Simulation summary

crystal & space group & case & theory & remark & surface energy [J/m²] \\
\hline
(11-20) ordered Cd0.5Zn0.5S surface & P3m1 & 5.9 Å thick film & WC & - & 0.48 \\
CoNiB2 & P21/m & (100) surface, 11.1 Å film & LDA & doubtful: it includes the strain energy of another functional's geometry & 3.09 \\
(11-20) BiIn2 surface & P-6m2 & 10.9 Å thick film & PBE & - & 0.32 \\
alpha-quartz GeO2 & P3121 & (0001) surface, 9.6 Å film & rigid-ion Morse (force field) & - & 1.22 \\
(11-20) AlTlPAs surface & P3m1 & 4.1 Å thick film & MACE-MPA-0 (machine-learned potential) & - & 0.41 \\
(10-10) L11 CuNi surface & R-3m & 5.7 Å thick film & optB88-vdW & doubtful: it includes the strain energy of another functional's geometry & 2.41 \\
(110) rock salt scandium nitride surface & - & 9.5 Å thick film & MACE-MPA-0 (machine-learned potential) & - & 2.49 \\
(100) ordered Hf0.5Ti0.5O2 surface & I-4m2 & 5.8 Å thick film & PBEsol & - & 0.87 \\
(10-10) CdPbSSe surface & P6_3mc & 7.1 Å thick film & PBE & - & 0.10 \\
(11-20) ordered In0.6Al0.4P surface & R3m & 6.1 Å thick film & AM05 & doubtful: it includes the strain energy of another functional's geometry & 0.75 \\
tantalum pentoxide (Ta2O5) & Cmmm & (010) surface, 6.5 Å thick film & r²SCAN & - & 0.82 \\
(100) ordered Hf0.5Ti0.5GeSi surface & C2 & 6.5 Å thick film & MACE-MPA-0 (machine-learned potential) & - & 1.46 \\